Computed values

[AM05] YCl, Se atom occupying a Cl lattice site (Se_Cl) in a sheet, sublattice concentration 1/18 (remark: doubtful): electron work function = 4.47 eV